[RPBE at r2SCAN's lattice] 4H-silicon carbide, Si_i, 4H polytype, charge -2, C1 symmetry (remark: further local modes may be missing): mean distance from Si to 2 C neighbours (for the defect's Si) = 1.863 Å